La2Pt4ZnGa3 (P-4m2), neutral Pt-on-La antisite, 30-atom cell by GGA-PBEsol => density of states within about 0.4 eV of the Fermi level 0.532 states/eV per atom
Fe3CoAl4 (P4/mmm), Pb-on-Al substitution (next to 4 Co and 4 Fe), 1 in 16 by r²SCAN (remark: doubtful: it includes the strain energy of another functional's geometry) => substitution energy 3.5 eV
(001) FeCo3Ge surface (Cmcm), 7.9 Å film by HSE => calculated band gap 0.0 eV
(100) Pd2CuIn surface (I4/mmm), 8.1 Å film by PET-OMat-S (machine-learned potential) => surface energy 1.2 J/m2
TiNb2Mo3 (P4/mmm), Cr-on-Nb substitution, 1 in 8 by optB88-vdW => density of states within about 0.4 eV of the Fermi level 0.994 states/eV per atom
Au4InSn2 (Pbam), (010) surface, 10.4 Å film by r²SCAN+SOC (remark: doubtful: it includes the strain energy of another functional's geometry) => surface energy 0.6 J/m2
thortveitite-type Cd2V2O7 by HSE => formation energy -2.0 eV/atom
Ta3WS7Se (Cm) by r²SCAN+rVV10 => density of states within about 0.4 eV of the Fermi level 0.485 states/eV per atom
Cd4PbSn3S8 (Pmm2) by GGA-PBEsol => formation energy -0.5 eV/atom
CoSb2O6 (P-31m), (11-20) surface, 10.4 Å film by GGA-PBEsol (remark: not the ground state) => work function 6.0 eV
(001) TiNb2Ge6 surface (C222), 20.3 Å film by r²SCAN+SOC => density of states within about 0.2 eV of the Fermi level 0.551 states/eV per atom
(11-20) MgCo4Ga3 surface (R-3m), 4.0 Å film by GGA-PBEsol => work function 4.2 eV
Cu2ZnGeTeSe3 (Cm) by PET-MAD-S 1.6 (machine-learned potential) => formation energy -0.4 eV/atom
PdNiGe (P4/nmm), In-on-Pd substitution, 25% In by DFT-LDA => density of states within about 0.4 eV of the Fermi level 0.488 states/eV per atom
AlTe (C2/m) by r²SCAN+D3(BJ) => calculated band gap 1.3 eV
ScInGa2Al3N7 (Cm) by r²SCAN => volume 12 Å³/atom